monoclinic NpGeI6 (space group C2/m) by r2SCAN+rVV10 -> minimum neptunium–iodine bond distance d_min 2.97 angstrom, minimum germanium–iodine bond distance d_min 2.98 angstrom